Simulation summary

NV⁻ center in 3C-SiC with 3.55% ¹³C and 0.5% ²⁹Si under (+1, +1, +1)% strain by r2SCAN hyperfine tensors -> nuclear memories per centre 0.549